{"formula": "OH-terminated amorphous SiO2 (4.1 OH nm⁻²)", "case": "bis(ethylcyclopentadienyl)ruthenium adsorbed on a full inhibitor layer of benzoic acid (bound by PhCOOH + OH* → C7H5O2* + H2O; 3.4 per nm²), surface cell area 1.45 nm², p = 10 Pa", "xc": "transition-state theory on optB88-vdW//r2SCAN+rVV10", "remark": "not checked against measurements; one patch of a glass that a learned potential made; the slab has a lower form; with estimated vibrations", "base-10 logarithm of the equilibrium fractional coverage of the intact adsorbate at 250 °C, without reactions": -4.6}
{"formula": "pristine (100) surface of TiN", "case": "RuO4 adsorbed on a full inhibitor layer of 1-octanethiol (bound by OctSH → C8H17S* + ½ H2; 5.6 per nm²), less one molecule per cell,, 1.78 nm² supercell", "xc": "transition-state theory on optB88-vdW//r2SCAN+rVV10", "remark": "not checked against measurements; the reference layer relaxed to a lower form; with estimated vibrations", "Arrhenius activation energy of molecular desorption at 250 °C [eV]": 5.18, "log10 k_des (k_des in s⁻¹) for desorption of the intact molecule at 150 °C": -44.0, "log10 k_des (k_des in s⁻¹) for desorption of the intact molecule at 250 °C": -32.2, "log10 k_des (k_des in s⁻¹) for desorption of the intact molecule at 350 °C": -24.2}
{"formula": "surface-hydroxylated (-111)-oriented monoclinic HfO2 carrying 2.3 terminally bound and 2.3 bridged OH per nm²", "case": "MoO2Cl2 adsorbed on a full inhibitor layer of butanethiol (bound by BuSH + OH* → C4H9S* + H2O; 3.8 per nm²), 1.31 nm² supercell", "xc": "rev-vdW-DF2//r2SCAN+rVV10", "remark": "not checked against measurements", "adsorption energy for molecular (undissociated) adsorption, negative if favorable [eV]": -0.92}
{"formula": "bare (110) face of tungsten", "case": "TaCl5 adsorbed on a full inhibitor layer of aniline (bound by aniline → C6H6N* + ½ H2; 2.7 per nm²), surface cell area 1.48 nm², p = 10 Pa", "xc": "transition-state theory on r2SCAN+rVV10", "remark": "not checked against measurements; with estimated vibrations", "base-10 logarithm of the equilibrium fractional coverage of the intact adsorbate at 400 °C, without reactions": -5.0}
{"formula": "bare (111) face of copper", "case": "reaction Hf(NMe2)4 → Hf(NMe2)3* + NMe2* (Hf(NMe2)4 = tetrakis(dimethylamido)hafnium) at a full inhibitor layer of octylphosphonic acid (bound by OctPO3H2 → PC8H18O3* + ½ H2; 5.4 per nm²), less one molecule per cell,, surface cell area 1.48 nm², p = 10 Pa", "xc": "transition-state theory on rev-vdW-DF2//r2SCAN+rVV10", "remark": "not checked against measurements; a surface atom is drawn up, over an unknown barrier; from a constrained structure, not a true saddle; its electronic state is in doubt; the inhibitors move aside, over an unknown barrier; the reference layer relaxed to a lower form; with estimated vibrations", "common logarithm of the forward reaction rate coefficient (per second, from the adsorbed state) at 250 °C": -37.7}
{"formula": "bare (0001) face of ruthenium", "case": "reaction Hf(NMe2)4 → C8H23HfN4* + H* (by C-H scission; Hf(NMe2)4 = tetrakis(dimethylamido)hafnium) at a full inhibitor layer of diethyl disulfide (bound by Et2S2 → 2 C2H5S*; 2.5 per nm²), surface cell area 1.57 nm², p = 10 Pa", "xc": "transition-state theory on rev-vdW-DF2//r2SCAN+rVV10", "remark": "not checked against measurements; the inhibitors move aside, over an unknown barrier; with estimated vibrations", "Arrhenius activation energy at 250 °C, relative to the adsorbed state [eV]": 1.07, "common logarithm of the forward reaction rate coefficient (per second, from the adsorbed state) at 250 °C": -1.7, "log10 of the backward rate constant (s⁻¹) at 250 °C": 10.9, "log10 of the reaction probability per impingement at T = 250 °C": -16.2}